Simulation summary

[DFT (r2SCAN)] Ca₃MgCu (P2₁/m): stiffness matrix element C46 = 5.6 GPa
[DFT (r2SCAN)] In₃(BF₄)₂ (R3̄m) (remark: elastically unstable): stiffness matrix element C11 = 23.3 GPa, stiffness matrix element C12 = 28.3 GPa, stiffness matrix element C13 = 14.7 GPa, stiffness matrix element C33 = 31.0 GPa, stiffness matrix element C44 = -0.7 GPa, stiffness matrix element C14 = -5.8 GPa
[r2SCAN+rVV10] Ta₂PtSe₂S₄ (C2/m): stiffness matrix element C11 = 41.1 GPa, stiffness matrix element C12 = 10.8 GPa, stiffness matrix element C13 = 15.9 GPa, stiffness matrix element C22 = 187 GPa, stiffness matrix element C23 = 31.0 GPa, stiffness matrix element C33 = 175 GPa
[DFT (r2SCAN)] AgAuZn₆ (R3̄): stiffness matrix element C11 = 157 GPa, stiffness matrix element C12 = 84.5 GPa, stiffness matrix element C13 = 65.8 GPa, stiffness matrix element C33 = 164 GPa, stiffness matrix element C44 = 30.8 GPa, stiffness matrix element C14 = 4.1 GPa
[DFT (r2SCAN)] La₄Ni₂Sn₅ (C2/m): stiffness matrix element C44 = 51.8 GPa, stiffness matrix element C55 = 44.0 GPa, stiffness matrix element C66 = 30.1 GPa, stiffness matrix element C15 = 1.8 GPa, stiffness matrix element C25 = 1.1 GPa, stiffness matrix element C35 = -0.8 GPa
[DFT (r2SCAN)] Sc₄SiSeS₂ (P2/m): stiffness matrix element C44 = 74.8 GPa, stiffness matrix element C55 = 73.9 GPa, stiffness matrix element C66 = 62.8 GPa, stiffness matrix element C15 = -17.9 GPa, stiffness matrix element C25 = 18.5 GPa, stiffness matrix element C35 = 2.7 GPa
[r2SCAN+U] Ba3CrNb2O9 (P-3m1): stiffness matrix element C11 = 311 GPa, stiffness matrix element C12 = 104 GPa, stiffness matrix element C13 = 105 GPa, stiffness matrix element C33 = 313 GPa, stiffness matrix element C44 = 104 GPa, stiffness matrix element C14 = -1.3 GPa
[r2SCAN+rVV10] C₁₂H₁₈O₄ (Cc): stiffness matrix element C44 = 4.9 GPa, stiffness matrix element C55 = 7.8 GPa, stiffness matrix element C66 = 7.1 GPa, stiffness matrix element C15 = -0.8 GPa, stiffness matrix element C25 = -2.5 GPa, stiffness matrix element C35 = 0.7 GPa
[DFT (r2SCAN)] Sc₂WRu₅B₂ (P4/mbm): stiffness matrix element C11 = 399 GPa, stiffness matrix element C12 = 196 GPa, stiffness matrix element C13 = 159 GPa, stiffness matrix element C33 = 465 GPa, stiffness matrix element C44 = 123 GPa, stiffness matrix element C66 = 127 GPa
[DFT (r2SCAN)] Ba₂Cu₃VS₆ (C2/c): stiffness matrix element C11 = 70.1 GPa, stiffness matrix element C12 = 33.1 GPa, stiffness matrix element C13 = 33.2 GPa, stiffness matrix element C22 = 66.6 GPa, stiffness matrix element C23 = 31.4 GPa, stiffness matrix element C33 = 65.4 GPa
[DFT (r2SCAN)] Y2Pd3Ge2 (C2/m): stiffness matrix element C11 = 175 GPa, stiffness matrix element C12 = 104 GPa, stiffness matrix element C13 = 57.4 GPa, stiffness matrix element C22 = 165 GPa, stiffness matrix element C23 = 97.5 GPa, stiffness matrix element C33 = 214 GPa
[DFT (r2SCAN)] Sr₂Ag₃Ge (Pmm2): stiffness matrix element C11 = 42.7 GPa, stiffness matrix element C12 = 27.5 GPa, stiffness matrix element C13 = 33.9 GPa, stiffness matrix element C22 = 106 GPa, stiffness matrix element C23 = 39.1 GPa, stiffness matrix element C33 = 93.8 GPa
[DFT (r2SCAN)] Sc₂Co₃Si₅ (C2/c): stiffness matrix element C11 = 315 GPa, stiffness matrix element C12 = 122 GPa, stiffness matrix element C13 = 80.2 GPa, stiffness matrix element C22 = 266 GPa, stiffness matrix element C23 = 113 GPa, stiffness matrix element C33 = 248 GPa
[r2SCAN+rVV10] chalcopyrite ZnGeSb₂: stiffness matrix element C11 = 84.7 GPa, stiffness matrix element C12 = 40.8 GPa, stiffness matrix element C13 = 40.8 GPa, stiffness matrix element C33 = 84.8 GPa, stiffness matrix element C44 = 41.6 GPa, stiffness matrix element C66 = 41.5 GPa
[r2SCAN+rVV10] CrNb₂S₆ (C2/m): stiffness matrix element C44 = 37.6 GPa, stiffness matrix element C55 = 36.0 GPa, stiffness matrix element C66 = 27.4 GPa, stiffness matrix element C15 = 13.7 GPa, stiffness matrix element C25 = 8.0 GPa, stiffness matrix element C35 = 27.9 GPa
[DFT (r2SCAN)] Zn₂GaAl (C2/m): stiffness matrix element C11 = 102 GPa, stiffness matrix element C12 = 86.9 GPa, stiffness matrix element C13 = 69.1 GPa, stiffness matrix element C22 = 105 GPa, stiffness matrix element C23 = 49.4 GPa, stiffness matrix element C33 = 130 GPa
[r2SCAN+U] BiCoRhO6 (P312): stiffness matrix element C11 = 274 GPa, stiffness matrix element C12 = 103 GPa, stiffness matrix element C13 = 75.3 GPa, stiffness matrix element C33 = 130 GPa, stiffness matrix element C44 = 91.6 GPa, stiffness matrix element C15 = 10.9 GPa
[DFT (r2SCAN)] Ti₂W₂Rh (I4/mmm): stiffness matrix element C11 = 390 GPa, stiffness matrix element C12 = 155 GPa, stiffness matrix element C13 = 144 GPa, stiffness matrix element C33 = 374 GPa, stiffness matrix element C44 = 94.9 GPa, stiffness matrix element C66 = 102 GPa
[r2SCAN+rVV10] AsN₂Se₂ (C2/m): stiffness matrix element C44 = 3.5 GPa, stiffness matrix element C55 = 3.4 GPa, stiffness matrix element C66 = 18.1 GPa, stiffness matrix element C15 = -2.0 GPa, stiffness matrix element C25 = 2.4 GPa, stiffness matrix element C35 = -0.9 GPa
[DFT (r2SCAN)] MgScInS4 (Imma): stiffness matrix element C44 = 41.0 GPa, stiffness matrix element C55 = 41.9 GPa, stiffness matrix element C66 = 18.6 GPa
[DFT (r2SCAN)] AgPdTe₂ (Pmma): stiffness matrix element C11 = 110 GPa, stiffness matrix element C12 = 62.2 GPa, stiffness matrix element C13 = 57.8 GPa, stiffness matrix element C22 = 111 GPa, stiffness matrix element C23 = 72.2 GPa, stiffness matrix element C33 = 107 GPa
[r2SCAN+rVV10] HfZrS₄ (C2/m): stiffness matrix element C46 = -8.0 GPa
[DFT (r2SCAN)] CdZn2S3 (Cc): stiffness matrix element C44 = 24.7 GPa, stiffness matrix element C55 = 23.7 GPa, stiffness matrix element C66 = 31.9 GPa, stiffness matrix element C15 = 11.5 GPa, stiffness matrix element C25 = -10.5 GPa, stiffness matrix element C35 = 0.3 GPa
[r2SCAN+U] NiTaO₄ (P2/c): stiffness matrix element C44 = 75.0 GPa, stiffness matrix element C55 = 103 GPa, stiffness matrix element C66 = 69.7 GPa, stiffness matrix element C15 = 2.5 GPa, stiffness matrix element C25 = -25.9 GPa, stiffness matrix element C35 = -20.3 GPa
[r2SCAN+rVV10] Sr₂CaLaS₄ (P2/m): stiffness matrix element C46 = 17.7 GPa
[DFT (r2SCAN)] VFe₁₄Ga (Cmmm): stiffness matrix element C44 = 48.9 GPa, stiffness matrix element C55 = 114 GPa, stiffness matrix element C66 = 109 GPa
[DFT (r2SCAN)] SrFeN₂ (P1̄): stiffness matrix element C24 = 6.4 GPa, stiffness matrix element C25 = -9.8 GPa, stiffness matrix element C26 = 4.0 GPa, stiffness matrix element C34 = 11.9 GPa, stiffness matrix element C35 = 3.0 GPa, stiffness matrix element C36 = -7.4 GPa
[DFT (r2SCAN)] Ti₄ZnC₂ (Cmcm): stiffness matrix element C44 = 81.2 GPa, stiffness matrix element C55 = 133 GPa, stiffness matrix element C66 = 156 GPa
[DFT (r2SCAN)] Ca3Pt4Ga2 (C2/m): stiffness matrix element C11 = 107 GPa, stiffness matrix element C12 = 61.1 GPa, stiffness matrix element C13 = 64.6 GPa, stiffness matrix element C22 = 180 GPa, stiffness matrix element C23 = 74.0 GPa, stiffness matrix element C33 = 134 GPa
[DFT (r2SCAN)] tetragonal molybdenum monoboride: stiffness matrix element C11 = 583 GPa, stiffness matrix element C12 = 202 GPa, stiffness matrix element C13 = 196 GPa, stiffness matrix element C33 = 580 GPa, stiffness matrix element C44 = 226 GPa, stiffness matrix element C66 = 255 GPa
[r2SCAN+rVV10] C12H14Cl2N2Sn (P21/c): stiffness matrix element C44 = 6.5 GPa, stiffness matrix element C55 = 4.1 GPa, stiffness matrix element C66 = 34.9 GPa, stiffness matrix element C15 = -1.6 GPa, stiffness matrix element C25 = 2.7 GPa, stiffness matrix element C35 = -3.0 GPa
[r2SCAN+rVV10] Ba₅Ga₄Se₁₀ (Fmm2): stiffness matrix element C11 = 69.9 GPa, stiffness matrix element C12 = 28.9 GPa, stiffness matrix element C13 = 20.2 GPa, stiffness matrix element C22 = 76.4 GPa, stiffness matrix element C23 = 25.7 GPa, stiffness matrix element C33 = 51.9 GPa